Simulation summary

formula; space group; case; theory; remark; result
alpha-quartz O2Si; -; interstitial iridium atom, charge +2, spin 1/2, about C1 symmetry, nucleus: O with 2 Si at 1.62 to 1.64 Å, 2.78 Å from the atom with the most spin; PBEsol on HSE06 geometries; -; "isotropic ¹⁷O hyperfine coupling a -12.3 MHz; axial ¹⁷O hyperfine coupling b (A∥ = a + 2b) -5.43 MHz; quadrupole coupling eQVzz/h of ¹⁷O -5.01 MHz; net spin on the atom (in its Voronoi cell) 0.039 electrons"
GaAs (F-43m) with Hf on 6.25% of the Ga sites (1.4×10²¹ cm⁻³); -; periodic array of neutral dopants, at the undoped r2SCAN lattice; DFT (r2SCAN); -; "mean linear lattice strain if the cell were freed 0.575 %; linear lattice strain per dopant density 4.19 Å³"
abstraction reaction Zn(CH3)2 + O → Zn(CH2)(CH3) + OH in the gas phase; -; -; PW6B95-D3(BJ)//ωB97X-D3(BJ); -; reaction enthalpy at 298 K -7.3 kJ/mol
(2×1)-reconstructed Si(100) surface with each dimer atom capped by a single H; -; "band of the C-C stretch of CH bonded to two C (mixed with the bend of CH bonded to two C; the 3rd highest in wavenumber of 4 such; one mode per cell) at the reacting site after the step Si-H* + SiPh(OMe)3 → Si-SiPh(OMe)2* + MeOH, computational cell 1.2 nm² in area"; DFT (PBEsol); the product may have lower forms; harmonic wavenumber 1283 cm-1
β-Si3N4(0001) passivated by 6.0 NH2 and 6.0 NH per nm²; -; "etch step (*N)2SiF2 + HF(g) + NH3(g) → (*N)SiF3 + *NH + NH3(g) (HF breaking the Si-N back bond, with NH3 as the proton's relay; once the site has reacted with 1 HF; the site also has a dative bond to *NH2), periodic surface cell, 1.50 nm² in area"; r2SCAN+rVV10; not checked against measurements; "co-adsorption energy of both molecules before reaction (negative if bound) -1.44 eV; reaction energy (from the separated reactants to the separated products) -0.74 eV; reaction energy (from the separated reactants to the adsorbed products, before desorption) -1.12 eV"
Si vacancy near the interface of Al2O3 on the (0001) face of 4H-SiC; -; Si-terminated (0001) 4H-SiC/Al2O3 interface 1, site 3.3 Å from it on the 4H-SiC side, bonded to 4 C; TASK; "one site in one model; shallow levels aren't counted; the defect moves or rebonds away from this site"; "stable charge with the Fermi level at the VBM of 4H-SiC 2 e; stable charge with the Fermi level at the CBM of 4H-SiC -4 e"
a-GaZnO (Ga:Zn = 5:1); -; "O atom (bonded to 2 Ga; to 3 Ga without the defect; 3.92 Å from the defect) at an O vacancy holding one H (charge -1; as H on metal; the missing O was bonded to 2 Ga and 2 Zn; nearest metals Zn at 1.6 Å, Ga at 1.8 Å, Ga at 2.1 Å, Zn at 2.2 Å and Ga at 3.2 Å)"; LAK on r2SCAN geometries; "such values missed their lab check; a learned potential made the glass; metals trap two of the electrons; the sign means little, as η is near 1"; quadrupole coupling C_Q of ¹⁷O -5.16 MHz
polar Pca2₁ phase of HfO2 with 6.25 cat.% Gd and F on 3.12% of anion sites; -; σ = 0, Hf30Gd2O62F2 SQS (one configuration), lowest path found for P reversal of 32 f.u., no constraint on the path; DFT (r2SCAN); not checked against measurements; switching barrier 60.3 meV per formula unit
the reaction Mo(CH2CHCH2)Cp(CO)2* → MoCp(CO)2* + CH2CHCH2* on Mo(321) precovered with 10.8 NH per nm²; -; 1.67 nm² cell; rev-vdW-DF2; "this method missed its lab check on clean surfaces' barriers; an adsorbed state may be short-lived; it may split as it lands; only an estimate, as no saddle converged"; activation barrier from the adsorbed reactant 1.28 eV
(001)-oriented polar orthorhombic Hf0.5Zr0.5O2 (space group Pca2_1) between short-circuited zirconium-terminated ZrB2(0001) electrodes; -; 8-cation-layer film, cation-ordered, ZrB2 electrodes (AlB2 structure) strained to the film's lattice, monodomain, sharp interfaces, polarization referenced to the cubic fluorite phase; PBEsol on r2SCAN+rVV10 geometries; "not checked against measurements; the film became distorted at an interface"; out-of-plane electric field in the film (negative if it opposes the polarization) -3.6 MV/cm
hydroxylated (-111) face of monoclinic-phase ZrO2 bearing 4.5 bridging OH groups per square nanometer; -; "surface Zr atom (bonded to 6 O and H; 1.3 Å below the adsorbate-free surface's top heavy atom) beside intact adsorbed SiH2Cl2, coverage 0.75 × 10¹⁴ cm⁻²"; r2SCAN ΔSCF on r2SCAN+rVV10 geometries; "its lab check passed, but had no case like this; at best metastable, as a reacted form is lower; a bond of the surface opens; less sure for a transition metal in a compound"; "core-level Zr 3d5/2 binding-energy shift (relative to the substrate's own line) 0.25 eV; initial-state part of the Zr 3d5/2 shift (relative to the substrate's own line) 0.26 eV; final-state (screening) part of the Zr 3d5/2 shift (relative to the substrate's own line) -0.01 eV"
corundum (Al2O3); -; substitutional lanthanum on the aluminum site neighboring substitutional carbon on the aluminum site, charge -2, C1 symmetry, local vibrational mode: the 2nd highest of 2, mainly a stretch of O-C; HSE06 at r2SCAN's lattice; its lab check passed, but had no case like this; harmonic wavenumber 1008 cm-1
surface reaction SiBr2Cl2(a) → SiBr2Cl(a) + Cl(a) on the Si termination of HfSi(210) (unit cell axes b < c < a); -; -; RPBE//rev-vdW-DF2; the saddle is mainly another motion than the bond's breaking; energy of the transition state relative to the gas-phase reactant 0.52 eV
a-InZnO (In:Zn = 1:1); -; "O atom (neighbours Zn at 1.94 Å (which has 4 O), Zn at 2.02 Å (4 O), In at 2.17 Å (6 O), In at 2.47 Å (4 O); 3.9 Å from the defect) at an O vacancy holding one H (charge -1; as H on metal; the missing O was bonded to 1 In and 2 Zn; nearest metals Zn at 1.7 Å, In at 1.9 Å, Zn at 2.0 Å, Zn at 3.1 Å and Zn at 3.4 Å)"; LAK ΔSCF on r2SCAN geometries; "not checked against measurements; a learned potential made the glass; it may ionize in a larger cell; metals trap two of the electrons, and in HSE06 such forms are almost never as stable as charge +1; without the cell's charged background, about 0.2 eV higher per unit of positive charge"; core-level O 1s binding-energy shift (relative to its element's mean in the defect-free film) -0.46 eV
SiO2 on Si3N4; -; "Si atom (bonded to 3 O at 1.59 to 1.83 Å and 1 N at 1.67 Å; 2.5 Å from the defect's centre; 1.2 Å into the amorphous SiO2 from the interface) at an O vacancy (charge +2; 0.2 Å into the amorphous SiO2 from the interface) in a stack"; r2SCAN ΔSCF on HSE06 geometries; "atoms' shifts narrowly missed their lab check; one small model of the interface; the defect has rebonded away from its first site; a final state kept from drawing electrons into an empty level; the frozen core made Si's shifts 12% too large in test molecules; includes this model's interface dipole"; core-level Si 2p binding-energy shift (relative to the mean line inside the amorphous Si3N4 without the defect) 3.22 eV
oxygen vacancy near the a-Hf0.5Zr0.5O2/a-SiO2 interface; -; 1.9 Å into the amorphous Hf0.5Zr0.5O2 from interface 1, total charge +1, reaction: H in the O vacancy → the vacancy + H on a nearby anion; r2SCAN + harmonic transition-state theory; "one path at one site in one model; the products have a lower arrangement; only H's modes are counted; no tunnelling; not checked against measurements"; "kinetic isotope effect on the reverse rate, hydrogen over deuterium (at 125 °C) 5.0; kinetic isotope effect on the reverse rate, hydrogen over deuterium (at 400 °C) 2.7"
the gas-phase protolysis Pt(CH3)Cp(OH)2 + H2O → PtCp(OH)3 + CH4; -; -; PW6B95-D3(BJ)//ωB97X-D3(BJ); the same calculation in ωB97M-V missed its lab check on transition metals' reaction enthalpies; reaction enthalpy at 298 K 22.8 kJ/mol
the reaction SiH3OC(CH3)(CHC(CH3)(O))* → acac* + SiH3* on Ni/Si-terminated NiSi(010) (axes b < a < c); -; acac: acetylacetonate; r2SCAN+rVV10//rev-vdW-DF2; "not checked against measurements; a lower, chelated state may have been missed; a pose with a barely broken bond is lower"; reaction energy (each species adsorbed separately) -0.42 eV
rutile TiO2, clean (110) surface; -; ordered monolayer of the thiol C7H8S (R-SH → RS* + H*, R = benzyl, H* on a surface anion), Γ = 3.49 molecules nm⁻², 2/cell; rev-vdW-DF2; "this kind of calculation missed its lab check; sensitive to the slab's thickness; protons moved, so the layer isn't quite the equation's product"; monolayer thickness (from the uncoated surface's top atom to the molecules', not counting H) 5.5 Å
tetragonal SrTiO3(001) (TiO2 termination), clean at the outset, carrying 7.4 adsorbed HCl per nm²; -; periodic surface cell, 1.21 nm² in area; HSE06//r2SCAN+rVV10; a rebuilt layer, which a real surface needn't reach; "highest occupied level of the slab's upper half (relative to vacuum) -7.87 eV; lowest unoccupied level of the slab's upper half (relative to vacuum) -4.43 eV"
a-Zr2Al2O7; -; reaction Zr-O + HCl → Zr-Cl + H-O of one molecule with one Zr-O bond, at one 2.06 Å bond picked for a low transition state, with the attacked Zr bonded to 7 O, and the leaving O to 1 Al and 2 Zr at angles of 101° and 137° to the bond, before the molecule comes; r2SCAN+rVV10; a learned potential made the glass; "Bader charge of the attacked Zr 2.66 e; Bader charge of the leaving O -1.43 e"
the gas-phase dissociative ionization e⁻ + SeMe(NHtBu) → SeMe⁺ + NHtBu + 2 e⁻; -; -; CCSD(T)//ωB97X-D3(BJ); not checked against measurements; thermochemical threshold energy at 0 K 11.19 eV
rutile GeO2; P42/mnm, tetragonal; substitutional chromium on the germanium site, charge -1, spin 3/2, about D2h symmetry, nucleus: Ge with 6 O at 1.86 to 1.94 Å, 3.41 Å from the atom with the most spin, mean of 4 alike; hybrid DFT (HSE06); the isotropic part lacks core polarization; "isotropic ⁷³Ge hyperfine coupling a -1.54 MHz; axial ⁷³Ge hyperfine coupling b (A∥ = a + 2b) -0.10 MHz"
additional aluminum atom in the amorphous GeS2 matrix; -; q = +3, average of the lowest-energy sites of the cells; DFT (r2SCAN); "a learned potential made the glass; charge or spin leaves the guest in some cells; the guest binds to a flaw of the glass in some cells"; "Bader charge of Al 2.35 e; net spin moment 0.0 μB"
wurtzite AlN; -; substitutional platinum on the aluminum site, charge state +1, 2 unpaired electrons, free-carrier scattering neglected, defect concentration 1 × 10²⁰ cm⁻³, directionally averaged; r2SCAN + T-matrix and Boltzmann transport; "this method missed its lab check on dopants that give free carriers; the defect's scattering is probably a little low; leaves out scattering by the defect's spin or reorientation"; "reduction of the lattice thermal conductivity at 300 K 69 %; added thermal resistivity at 300 K 6.5 m K/kW"
(110) face of bare copper; -; ordered monolayer of the amine C10H6F17N (R-NH2 → RNH2*, R = 1H,1H,2H,2H-perfluorodecyl), Γ = 3.19 molecules nm⁻², 2/cell; r2SCAN+rVV10 on rev-vdW-DF2 geometries; "not checked against measurements; a thicker slab binds a little more weakly"; reaction energy per molecule (from the uncoated surface and the gas, negative if favourable) -1.90 eV
(Zn, Hf) co-doped layered hexagonal AlN with 8.33% Zn and 8.33% Hf on the cation sites, layers held flat; -; wz (0001) in-plane lattice, ε∥ = -1%, 1 SQS, Al40Zn4Hf4N48; DFT (PBEsol); not checked against measurements; "lattice constant a 3.137 Å; lattice constant c 4.580 Å"
cubic Co; Fm-3m, cubic; C-N interstitial pair, separated by 3.70 Å, 1 host atom adjacent to both, 6 Co around C, 6 Co around N, 108-site supercell; RPBE on rescaled r2SCAN geometries; not checked against measurements; binding energy (positive if they attract) -0.077 eV
interstitial O in non-crystalline In-Ga oxide of metal ratio In:Ga = 1:2; -; charge -2, as an oxide ion, with O bonded to Ga at 1.98 Å, In at 2.13 Å, In at 2.14 Å; DFT (r2SCAN); a learned potential made the glass; "highest harmonic wavenumber of the defect's atoms, with the host held 511 cm-1; Bader charge of that O -1.29 e"
Si–Cl bond-breaking reaction in water between HF and the SiH(SiH3)2–Cl cluster model of halogen-etched Si; -; 3 added explicit waters, c(etchant) = 1 mol/L, along the associative path; DLPNO-CCSD(T)/CBS//B3LYP-D4 plus ωB97M-V/SMD solvation; "this method missed its lab check; in ωB97M-V/SMD it lies below a neighboring minimum, so is no barrier from that side"; Gibbs energy of the second transition state relative to the separated reactants (H transfer, 25 °C) 12.4 kJ/mol
formation of Al(CH3)2* and H* from AlH(CH3)2* on the Al/Sc-terminated Al3Sc(111) slab with Cl preadsorbed at an areal density of 8.6 nm⁻²; -; slab area 1.16 × 10⁻¹⁴ cm² per cell; rev-vdW-DF2; "this method missed its lab check on clean surfaces' barriers; the saddle has no imaginary mode on a rigid slab; the layer rearranges into a higher form than its reference, and a lower one may exist; any barrier to entering the layer is left out"; energy of the transition state relative to the gas-phase reactant -1.24 eV
gaseous Hdmae; -; name: 2-dimethylaminoethanol; binary-encounter-Bethe (BEB) theory on G0W0 levels//ωB97X-D3(BJ); this method missed its lab check; peak total electron-impact ionization cross section 15.8 Å²